We ran transition-state theory on PBE0-D3(BJ) with Lindemann falloff on the gas-phase reaction Al(CH3CH2CH2CH2)(CH3)2 → AlH(CH3)2 + CH3CH2CHCH2 (remark: the same calculation in ωB97M-V missed its lab check on main-group rates; the saddle lies below the separated products) and found that its common logarithm of the gas-phase rate coefficient in s⁻¹ at 300 °C, N₂ pressure 100 Pa is 2.5. When an O atom (bonded to 4 In at 2.08 to 2.40 Å) in amorphous In-Ga-Zn oxide (In:Ga:Zn = 10:1:1) (defect-free, quenched sample 4) is calculated with r2SCAN with semicore states (remark: such values missed their lab check; a learned potential made the glass), the nuclear quadrupole coupling constant C_Q of ¹⁷O is 1.42 MHz. When the band of the antisymmetric deformation of CH3 bonded to C (mixed with the umbrella of CH3 bonded to O; antisymmetric deformation of CH3 bonded to O; 5 modes per cell) at the reacting site after the step N-H* + Hf(MeCp)2Me(OMe) → N-Hf(MeCp)2(OMe)* + CH4 on β-Si₃N₄(0001) surface terminated with 6.0 NH₂ and 6.0 NH per nm² (lateral cell size 1.5 nm²) is calculated with r2SCAN+rVV10 (remark: not checked against measurements; the product may have lower forms), the infrared intensity per cell for polarization perpendicular to the surface is 12 km/mol. We ran one-shot HSE06 on r2SCAN+rVV10 orbitals and geometries on an unsupported 6-cation-layer Hf₀.₅Zr₀.₅O₂ (010) slab cleaved from the monoclinic P21/c phase (hafnium and zirconium occupying alternate planes, 1 NH₃ added to each face of the 27 Å² cell) (remark: not checked against measurements; sensitive to the arrangement of H; the k-mesh can miss a band edge) and found that its higher of the two faces' vacuum levels minus the valence band edge energy is 6.97 eV, its IE (lower-E_vac face) is 6.93 eV, its electron affinity E_ea of the termination with the higher vacuum energy is 1.78 eV, its electron affinity relative to the lower of the film's two vacuum levels is 1.74 eV and its calculated band-gap energy (counting any surface states) is 5.18 eV. When a surface Ru atom (bonded to H, 6 Al and 4 Ru; level with the adsorbate-free surface's top heavy atom) beside reacted Si(OEt)4 (split into C6H15O3Si (on Al and Ru) and C2H5O (on Al and Ru)) on pristine RuAl(110) (1.00 nm⁻² coverage) is calculated with RPBE ΔSCF on r2SCAN+rVV10 geometries (remark: its lab check passed, but had no case like this; other products may be lower), the Ru 3d5/2 core-level shift with respect to the substrate line is -0.23 eV. We ran PBEsol on perovskite BaSnO3 ((111) film at -2% biaxial strain, space group C2/c, pseudocubic axes a ≤ b ≤ c, single domain at 0 K and fixed strain) (remark: not checked against measurements; its symmetry isn't settled) and found that its lowest principal static k-value is 18.1, its second-largest eigenvalue of the total (electronic + ionic) dielectric tensor is 18.8 and its static dielectric constant κ along the highest-permittivity principal axis is 20.5. When the gas-phase dissociative ionization e⁻ + GeMe3(OAc) → GeMe3 + OAc⁺ (rearranged) + 2 e⁻ is calculated with B2GP-PLYP-D3(BJ)//ωB97X-D3(BJ) (remark: not checked against measurements), the thermochemical reaction threshold ΔE(0 K) is 12.09 eV. When InNbS₂ (P6̄m2, No. 187) (r2SCAN-relaxed structure) is calculated with LAK, the average Fermi velocity is 5.15 ×10⁵ m/s. When the step edge parallel to [001] between (110) terraces of Mo (Im3̄m, No. 229) (no reconstruction, monolayer-high, from the (320) vicinal surface with 11.1 Å wide terraces) is calculated with RPBE on rescaled PBEsol geometries (remark: such dipoles came out smaller than the few measured ones), the step dipole moment per repeat unit (positive when it reduces the work function) is 0.248 D. We ran rev-vdW-DF2 on SiH2Cl adsorbed on Si-terminated tetragonal MoSi2(112) precovered with 16.9 Si per nm² (1.24 nm² cell) (remark: the surface itself rearranges; the layer rearranges into a lower form than its reference; the layer has a lower arrangement that the search missed) and found that its q_ads (Bader) is -0.09 e, its work function change upon adsorption, ΔΦ is -0.15 eV and its wavenumber of the stiffest harmonic adsorbate mode is 2156 1/cm. We ran rev-vdW-DF2 on an adlayer of OH on Ir(211) (1.09 nm² cell) (remark: at best metastable in rev-vdW-DF2) and found that its average formation energy per adsorbate at a coverage of 11.0 nm⁻², relative to gas-phase H₂O and H₂ is -0.29 eV. We ran rev-vdW-DF2 on SiH/t-WSi₂(112) (Si-terminated) and found that its shortest adsorbate-surface Si-Si bond length is 2.29 Å, its shortest Si–W bond length between adsorbate and surface is 2.54 Å and its silicon–hydrogen bond length in the adsorbate is 1.50 Å.